{"compound": "silver uranium oxide Ag3U4O13", "space_group": "Amm2, #38", "method": "r2SCAN+U", "mass density [g cm⁻³]": 7.19, "decomposition energy (negative if stable) [meV/atom]": 44, "density of states at the Fermi level [per eV per atom]": 0.03}
{"compound": "iron oxide Fe2O", "space_group": "Pn-3m, #224", "method": "GGA-PBE", "mass density [g cm⁻³]": 5.44, "E_coh per atom [eV atom⁻¹]": 4.67, "density of states at the Fermi level [per eV per atom]": 0.42}
{"compound": "titanium tantalum gallium carbide TiTaGaC", "space_group": "Pnma, #62", "method": "GGA-PBE", "mass density [g cm⁻³]": 9.18, "E_coh per atom [eV atom⁻¹]": 6.67, "density of states at the Fermi level [per eV per atom]": 0.31}
{"compound": "TaCuSi2", "space_group": "P4/nmm", "method": "r²SCAN", "mass density [g cm⁻³]": 9.00, "decomposition energy (negative if stable) [meV/atom]": -1, "E_coh per atom [eV atom⁻¹]": 5.66, "density of states at the Fermi level [per eV per atom]": 0.16}
{"compound": "cesium silver magnesium fluoride Cs2AgMgF6", "space_group": "P4/mmm, #123", "method": "r²SCAN", "mass density [g cm⁻³]": 5.27, "decomposition energy (negative if stable) [meV/atom]": 33, "E_coh per atom [eV atom⁻¹]": 3.88}
{"compound": "Al3B2P4O16(PO4)", "space_group": "I-4", "method": "r²SCAN", "mass density [g cm⁻³]": 2.50, "decomposition energy (negative if stable) [meV/atom]": 34, "E_coh per atom [eV atom⁻¹]": 5.90}
{"compound": "Cs2Se", "space_group": "P63/mmc", "method": "rev-vdW-DF2", "mass density [g cm⁻³]": 4.74, "decomposition energy (negative if stable) [meV/atom]": 26, "experiment": "Cs2Se (phase not stated): density 4.39 g/cm³ (pycnometric)"}
{"compound": "hafnium platinum silicide HfPtSi", "space_group": "P4/nmm, #129", "method": "r²SCAN", "mass density [g cm⁻³]": 13.50, "decomposition energy (negative if stable) [meV/atom]": 207, "E_coh per atom [eV atom⁻¹]": 6.53, "density of states at the Fermi level [per eV per atom]": 0.21}
{"compound": "CaCd2As2", "space_group": "P-3m1", "method": "GGA-PBE", "mass density [g cm⁻³]": 5.57, "decomposition energy (negative if stable) [meV/atom]": -68, "E_coh per atom [eV atom⁻¹]": 2.47, "experiment": "density 5.74 g/cm³ (CaAl2Si2 type, X-ray density, X-ray diffraction)"}
{"compound": "chromium protactinium tungsten oxide Cr2PaWO8", "space_group": "P2, #3", "method": "r²SCAN", "mass density [g cm⁻³]": 7.85, "E_coh per atom [eV atom⁻¹]": 6.38}
{"compound": "FeThI5Br", "space_group": "P1", "method": "r2SCAN+U", "mass density [g cm⁻³]": 4.90, "decomposition energy (negative if stable) [meV/atom]": 18}
{"compound": "α-ThC2", "method": "r2SCAN+rVV10", "mass density [g cm⁻³]": 9.14, "decomposition energy (negative if stable) [meV/atom]": -66, "E_coh per atom [eV atom⁻¹]": 7.69, "density of states at the Fermi level [per eV per atom]": 0.33, "experiment": "density 8.96 g/cm³ (monoclinic), cohesive energy 7.35 eV per atom (monoclinic, atomization energy from thermochemical data at 298 K)"}